First-principles data

Calculations on Cr on Si's site in 4H-SiC (P63mc) (4H polytype, charge +1, spin 1/2, on the hexagonal site of Si, about C1 symmetry) with r2SCAN on HSE06 geometries yield a total spin population on the C atoms of -0.24 electrons, a total spin population on the Cr atoms of 1.17 electrons and a total spin population on the Si atoms of 0.07 electrons.